Formula, Functional, Remark, RA [fΩ m²], Mean probability of electron backscattering at the interface [%], Landauer conductance per unit area [×10¹⁵ S/m²]
(22-43)[1-100] STGB in hcp Zr, LAK + Landauer transport, the same calculation in r2SCAN missed its lab check; may depend on the cell's size, 2.77, 57.4, 0.2075
twin boundary on the (30-34) plane of WC-type TaN, LAK + Landauer transport, "the same calculation in r2SCAN missed its lab check on pure metals' clean boundaries; a lower structure may exist; sensitive to the cell, as the crystal has few channels", 152, 78.0, 0.005144